Simulation summary

With r2SCAN+U, we obtain for Ba3MgMo2O9 (C2) a valence-band separation E_v1 − E_v2 within the VBM spin channel of 0.08 eV.
With r2SCAN+U, we obtain for Ba3Ti2VO9 (C2/m) a valence-band separation E_v1 − E_v2 within the VBM spin channel of 0.71 eV.
With r2SCAN+rVV10, we obtain for Tl4NpTe4 (C2/m) a valence-band separation E_v1 − E_v2 within the VBM spin channel of 0.13 eV.
With r2SCAN, we obtain for BaRuVO6 (P312) a valence-band separation E_v1 − E_v2 within the VBM spin channel of 0.10 eV.
Calculations on Tl3Ce2YSe6 (C2/m) with r2SCAN+rVV10 yield a valence-band separation E_v1 − E_v2 within the VBM spin channel of 0.00 eV and an energy spacing ΔE between the α- and β-spin valence-band tops of 0.54 eV.
Calculations on Ag2CrF5 (Immm) with r2SCAN+U yield a valence-band separation E_v1 − E_v2 within the VBM spin channel of 0.05 eV.
Calculations on quadruple perovskite HoCu3Fe4O12 with r2SCAN+U yield a valence-band separation E_v1 − E_v2 within the VBM spin channel of 0.00 eV.
With r2SCAN+rVV10, we obtain for CeCuBr6 (C2/m) a valence-band separation E_v1 − E_v2 within the VBM spin channel of 0.01 eV.
With r2SCAN+U, we obtain for MgMnP2O7 (P-1) a valence-band separation E_v1 − E_v2 within the VBM spin channel of 0.00 eV.
With r2SCAN, we obtain for CaBiIn2O6 (R3) a valence-band separation E_v1 − E_v2 within the VBM spin channel of 1.21 eV.
Calculations on KCo2ScCl8 (C2/m) with r2SCAN+U+rVV10 yield a valence-band separation E_v1 − E_v2 within the VBM spin channel of 0.04 eV.
Calculations on TlCaCrCl6 (P-31c) with r2SCAN+U+rVV10 yield a valence-band separation E_v1 − E_v2 within the VBM spin channel of 0.22 eV.